Computed values

r2SCAN run on tetragonal RuIn3 (P42/mnm), (001) in-plane biaxial strain of +2.4% finished: strain normal to the (001) plane = -2.720 %
PBEsol run on tetragonal RuRh2CoAl4 (P4mm), (001) in-plane biaxial strain of -1.5% finished: strain normal to the (001) plane = 1.172 %
PBE run on SrFeNO2 (P4/mmm), +2% biaxial strain in the (001) plane finished: strain normal to the (001) plane = -0.962 %
PBEsol run on tetragonal ZrCd2 (I4/mmm), (001) in-plane biaxial strain of +3% finished: strain normal to the (001) plane = -3.530 %
PBEsol run on tetragonal SiC3 (P-4m2), (001) in-plane biaxial strain of +3% finished: strain normal to the (001) plane = -1.278 %
LDA run on ZnIn2Te4 (I-4), -1% biaxial strain in the (001) plane finished: strain normal to the (001) plane = 1.006 %
PBEsol run on HfSn3Se8 (I-42m), -1.5% biaxial strain in the (001) plane finished: strain normal to the (001) plane = 1.797 %
PBE run on tetragonal CaMnPb2 (I-4m2), (001) in-plane biaxial strain of -1% finished: strain normal to the (001) plane = 1.337 %
PBE run on tetragonal NaMgSb (P4/nmm), (001) in-plane biaxial strain of -2.4% finished: strain normal to the (001) plane = 1.396 %
LDA run on tetragonal BaSrTi2O6 (P4/mmm), (001) in-plane biaxial strain of -1.5% finished: strain normal to the (001) plane = 0.999 %
PBE run on tetragonal HfZr2VN4 (P4mm), (001) in-plane biaxial strain of +1% finished: strain normal to the (001) plane = -0.401 %
PBEsol run on tetragonal InAl7N8 (P4/mmm), (001) in-plane biaxial strain of +3% finished: strain normal to the (001) plane = -2.177 %